ωB97X-D3(BJ) gives gaseous Fe(iPr-amd)2⁻ (quartet, anion of: bis(N,N'-diisopropylacetamidinato)iron) (remark: more diffuse functions might bind the anion more; the ion is at best metastable) a q_Hirshfeld(Fe) of 0.07 e, a Hirshfeld charge on each N,N'-diisopropylacetamidinato ligand of -0.54 e, a Hirshfeld spin population on the Fe atom of 2.88 and a Hirshfeld spin population on each N,N'-diisopropylacetamidinato ligand of 0.06.